{"formula": "Li2O", "sg": "P42/mnm", "case": "-1.5% uniaxial strain along [100]", "xc": "PBEsol", "softest optical mode frequency at q = 0 (negative if unstable) [cm⁻¹]": 149.2, "isotropic average of the lattice thermal conductivity tensor at 300 K [W/m·K]": 18.28, "in-plane (⊥ c) lattice thermal conductivity at 300 K [W/m·K]": 14.75, "κ_L along the c axis at 300 K [W/m·K]": 25.32, "directionally averaged lattice thermal conductivity at 300 K without isotope scattering [W/m·K]": 18.83}
{"formula": "BaSb2Al2O7", "sg": "R32", "xc": "PBEsol", "softest optical mode frequency at q = 0 (negative if unstable) [cm⁻¹]": 43.74, "average high-frequency dielectric constant": 3.525, "zero-frequency electronic refractive index (directional average)": 1.877, "double refraction (n_e − n_o)": -0.121}
{"formula": "HfTiSi", "sg": "P4/nmm", "case": "+2.4% uniaxial strain along [110]", "xc": "PBEsol", "softest optical mode frequency at q = 0 (negative if unstable) [cm⁻¹]": 101.5}
{"formula": "V3Fe", "sg": "Pm-3n", "case": "-0.75% (001) biaxial strain", "xc": "HSE06", "softest optical mode frequency at q = 0 (negative if unstable) [cm⁻¹]": 179.1}
{"formula": "VSe2 (vanadium diselenide)", "sg": "R3m", "case": "pressurized to 1 GPa", "xc": "rVV10", "softest optical mode frequency at q = 0 (negative if unstable) [cm⁻¹]": 120.2}
{"formula": "PtAg3", "sg": "Pm-3m", "case": "at 8 GPa", "xc": "EAM (force field)", "softest optical mode frequency at q = 0 (negative if unstable) [cm⁻¹]": 121.1}
{"formula": "N", "sg": "P63/mmc", "case": "+4.5% uniaxial strain along [11-20]", "xc": "LDA", "softest optical mode frequency at q = 0 (negative if unstable) [cm⁻¹]": -68.97}
{"formula": "Al5PSb4", "sg": "I-4", "case": "+1.2% (001) biaxial strain", "xc": "r2SCAN", "softest optical mode frequency at q = 0 (negative if unstable) [cm⁻¹]": 89.28, "isotropic average of the lattice thermal conductivity tensor at 300 K [W/m·K]": 32.84, "in-plane (⊥ c) lattice thermal conductivity at 300 K [W/m·K]": 33.33, "κ_L along the c axis at 300 K [W/m·K]": 31.85, "directionally averaged lattice thermal conductivity at 300 K without isotope scattering [W/m·K]": 33.61}